Computed values

When Mo3N4 (space group R-3m) is calculated with DFT-r2SCAN, the B0 is 362 GPa. We ran r²SCAN+D4 on BiSe3 (space group P-31m) and found that its net magnetization is 0.00 μB per atom. When alpha-AlLiH4 is calculated with DFT-r2SCAN (remark: the crystal is unstable), the H2 release energy is 0.06 eV per molecule. When TiTa2AgZnSn2Ge (space group P4) is calculated with DFT-r2SCAN, the cell volume per atom is 18.6 Å³/atom.